First-principles data

CaPbTe2 (No. 166) / DD-r²SCANH / calculated lowest direct bandgap 2.271 eV
YLu2F3Br6 (No. 12), under uniaxial strain of +1% in the [001] direction, other dimensions fixed / HSE06+D3(BJ) / calculated lowest direct bandgap 4.995 eV / energy relative to the unstrained structure 0.493 meV atom⁻¹ / uniaxial tensile stress (negative in compression) 0.586 GPa
Rb2NaScCl6 (No. 225) / HSE06 hybrid DFT / calculated lowest direct bandgap 5.581 eV
Al6As5Sb (No. 115) / HSE06 hybrid DFT / calculated lowest direct bandgap 1.725 eV
SnZn4Te2Se3 (No. 8) / rev-vdW-DF2 / calculated lowest direct bandgap 1.342 eV
Cd2BeSeTe2 (No. 44) / DFT (PBEsol) / calculated lowest direct bandgap 0.854 eV
VFe4AlSi2 (No. 166), (10-10) in-plane biaxial strain of -2.25% / r2SCAN meta-GGA / calculated lowest direct bandgap 0.622 eV
hexagonal Sb2Te (P-3m1), +3% biaxial strain in the (0001) plane / HISS+SOC (remark: doubtful) / calculated lowest direct bandgap 0.374 eV
LiBaSb (No. 187) / GW (G0W0 from PBE) / calculated lowest direct bandgap 1.119 eV
InHBrI (R3m) / HSE06+D3(BJ) (remark: doubtful: it relaxed to a cell whose proportions differ from the given one's by over 8%) / calculated lowest direct bandgap 1.952 eV / elastic stiffness constant C11 -46.86 GPa / elastic stiffness constant C12 169.5 GPa / elastic stiffness constant C13 10.17 GPa / elastic stiffness constant C33 41.89 GPa / elastic stiffness constant C44 6.91 GPa
silver tetracyanoborate (No. 215), uniaxial [111] strain of +1.5% / MVS / calculated lowest direct bandgap 4.742 eV
Li2ThGeSe4 (No. 10), same cell size and shape as Li2ThSnSe4 / TPSSh / calculated lowest direct bandgap 2.265 eV